At the r2SCAN level, MgSbF5 (space group P2_1/c) (at T = 300 K) shows a wavenumber below which vibrational modes carry 50% of the heat current of 48 cm⁻¹ and a wavenumber below which vibrational modes carry 90% of the heat current of 216 cm⁻¹.

At the r2SCAN level, Cd2Si2AsP3 (space group C2) (at T = 600 K) shows a wavenumber below which vibrational modes carry 50% of the heat current of 33 cm⁻¹ and a wavenumber below which vibrational modes carry 90% of the heat current of 81 cm⁻¹.

At the r2SCAN+rVV10 level, CrPSe4 (space group C2/m) (at T = 300 K) shows a wavenumber below which vibrational modes carry 50% of the heat current of 36 cm⁻¹ and a wavenumber below which vibrational modes carry 90% of the heat current of 91 cm⁻¹.

According to r2SCAN+rVV10, Ag2FeSnSe4 (space group Pmn2_1) (at T = 300 K) has a wavenumber below which vibrational modes carry 50% of the heat current of 22 cm⁻¹ and a wavenumber below which vibrational modes carry 90% of the heat current of 78 cm⁻¹.

At the r2SCAN level, BaPtGeO6 (space group P312) (at T = 300 K) shows a wavenumber below which vibrational modes carry 50% of the heat current of 56 cm⁻¹ and a wavenumber below which vibrational modes carry 90% of the heat current of 151 cm⁻¹.

At the r2SCAN level, ZrO2 (zirconium oxide) (space group Pnma) (at T = 600 K) shows a wavenumber below which vibrational modes carry 50% of the heat current of 90 cm⁻¹ and a wavenumber below which vibrational modes carry 90% of the heat current of 311 cm⁻¹.

According to r2SCAN, SrRuOsO6 (space group P312) (at T = 600 K) has a wavenumber below which vibrational modes carry 50% of the heat current of 63 cm⁻¹ and a wavenumber below which vibrational modes carry 90% of the heat current of 158 cm⁻¹.

At the r2SCAN level, Hf3O3N2 (space group Cmcm) (at 600 K) shows a wavenumber below which vibrational modes carry 50% of the heat current of 59 cm⁻¹ and a wavenumber below which vibrational modes carry 90% of the heat current of 185 cm⁻¹.